{"formula": "hexagonal Co2 Hf3 Zn3", "sg": "P6̄2m", "xc": "r2SCAN", "mean Bader basin volume (Hf) [Å³]": 14.4, "mean Bader basin volume (Co) [Å³]": 16.6, "mean Bader basin volume (Zn) [Å³]": 17.6}